Calculated properties

compound & symmetry & theory & resistivity times mean free path, ρλ (along c) [10⁻¹⁶ Ω m²] \\
\hline
La$_2$AgCd$_3$ & P-6m2, no. 187 & DFT (r2SCAN) & 12.86 \\